DFT results

formula & symmetry & method & Sc 3d orbital occupancy per atom & normalized first moment of the occupied Sc 3d projected density of states about E$_{F}$ [eV] & Ir 5d orbital occupancy per atom & normalized first moment of the occupied Ir 5d projected density of states about E$_{F}$ [eV] \\
\hline
Sc$_{3}$Mg$_{2}$Ir & No. 65 & r2SCAN meta-GGA & 2.0 & -1.81 & 8.1 & -3.09 \\